DFT results

Q: What does TM give for Ta2NbWSe8 (Pmm2) (+3% biaxial strain in the (010) plane)?
A: The density of states within about 0.4 eV of the Fermi level is 0.589 states/eV per atom.

Q: What does DFT (PBEsol) give for the gold tin antimonide AuSnSb (P2_13)?
A: The density of states within about 0.4 eV of the Fermi level is 0.411 states/eV per atom.

Q: What does DFT (PBEsol) give for intermetallic AlPd3 (Pm-3m) (in the CrPd3 lattice)?
A: The density of states within about 0.4 eV of the Fermi level is 0.721 states/eV per atom.

Q: What does DFT (PBEsol) give for intermetallic CrAu6In (P4/mmm) (spin-restricted)?
A: The density of states within about 0.4 eV of the Fermi level is 1.119 states/eV per atom and the energy relative to the ferromagnetic start is 1491 meV per Cr atom.

Task: estimate the r2SCAN meta-GGA result for Mg3 Sn3 Ta1 Zn3 Zr2 (P-1) (P-1 ordered phase, 44% dissimilar pairs).
Answer: density of states within about 0.4 eV of the Fermi level 0.410 states/eV per atom and energy relative to the P-1 order with 67% unlike pairs -3.867 meV/atom

Task: estimate the DFT (PBEsol) result for Al3B5P5As3 (P3m1).
Answer: density of states within about 0.4 eV of the Fermi level 0.120 states/eV per atom

Q: What does AM05 give for intermetallic IrNi3Ag6Al2 (P3m1)?
A: The density of states within about 0.4 eV of the Fermi level is 0.629 states/eV per atom.

Task: estimate the DFT (PBEsol) result for the barium calcium tin oxide Ba3CaSn2O9 (P-3m1) (-3% (10-10) biaxial strain, out-of-plane dimension fixed).
Answer: density of states within about 0.4 eV of the Fermi level 0.807 states/eV per atom, energy relative to the unstrained cell 25.45 meV/atom and mean in-plane stress, positive in tension -9.259 GPa

Task: estimate the r2SCAN meta-GGA result for r-TiAl2 (+1.5% (001) biaxial strain, out-of-plane dimension fixed).
Answer: density of states within about 0.4 eV of the Fermi level 0.427 states/eV per atom, energy relative to the unstrained cell 5.793 meV/atom and mean in-plane stress, positive in tension 4.022 GPa

Q: What does r2SCAN-L give for SnPtS4 (I41md)?
A: The density of states within about 0.4 eV of the Fermi level is 0.584 states/eV per atom.

Q: What does r2SCAN+SOC give for the hafnium zirconium titanium nitride Hf6ZrTiN2 (P4/mmm) (P4/mmm ordered phase, 33% dissimilar pairs)?
A: The density of states within about 0.4 eV of the Fermi level is 0.808 states/eV per atom.

Task: estimate the TM result for V3S (I-42m).
Answer: density of states within about 0.4 eV of the Fermi level 0.812 states/eV per atom

Task: estimate the DFT-LDA result for Hf4 Se7 Te1 (P3m1) (under biaxial strain of -3% in the (0001) plane).
Answer: density of states within about 0.4 eV of the Fermi level 0.178 states/eV per atom

Task: estimate the MS-PBEl result for HfZr7C4P (R3m).
Answer: density of states within about 0.4 eV of the Fermi level 0.384 states/eV per atom

Task: estimate the WC result for intermetallic Zr2CrMnFe2 (Cmcm) (remark: doubtful).
Answer: density of states within about 0.4 eV of the Fermi level 1.119 states/eV per atom, spin polarisation near the Fermi level -4.17 % and largest spin moment on one atom 1.397 μB

Q: What does r2SCAN+rVV10 give for Pt3ZrTeSe7 (P3m1) (at 1 GPa)?
A: The density of states within about 0.4 eV of the Fermi level is 0.258 states/eV per atom.

Task: estimate the BEEF-vdW result for intermetallic NbTa5Mo6 (Immm) (at 9 gigapascals).
Answer: density of states within about 0.4 eV of the Fermi level 0.702 states/eV per atom

Task: estimate the r2SCAN meta-GGA result for Ti3C2Si (P63/mmc) (+1.5% shear strain between [11-20] and [0001]).
Answer: density of states within about 0.4 eV of the Fermi level 0.300 states/eV per atom, energy relative to the unstrained cell 1.304 meV/atom and shear stress 2.354 GPa

Task: estimate the r2SCAN meta-GGA result for intermetallic RhCo2Ni8 (C2/m) (under biaxial strain of -0.8% in the (010) plane).
Answer: density of states within about 0.4 eV of the Fermi level 1.018 states/eV per atom, spin polarisation near the Fermi level -70.66 % and largest spin moment on one atom 1.946 μB

Task: estimate the HSE06 hybrid DFT result for RuCo2Ni2Si10 (R3m).
Answer: density of states within about 0.4 eV of the Fermi level 0.210 states/eV per atom

Task: estimate the r2SCAN meta-GGA result for the uranium manganese silicide U2Mn3Si (P6_3/mmc) (remark: doubtful).
Answer: density of states within about 0.4 eV of the Fermi level 1.034 states/eV per atom, spin polarisation near the Fermi level -31.50 % and largest spin moment on one atom 2.133 μB

Q: What does r2SCAN meta-GGA give for La1 S1 Sb1 (Pmmn) (in the LaAsS lattice) (remark: doubtful)?
A: The density of states within about 0.4 eV of the Fermi level is 0.081 states/eV per atom.

Q: What does r2SCAN meta-GGA give for Re3ZrS4Te4 (R3m)?
A: The density of states within about 0.4 eV of the Fermi level is 0.416 states/eV per atom.

Task: estimate the HSE06 hybrid DFT result for the hafnium niobium aluminum carbide HfNb2AlC2 (P6_3/mmc).
Answer: density of states within about 0.4 eV of the Fermi level 0.236 states/eV per atom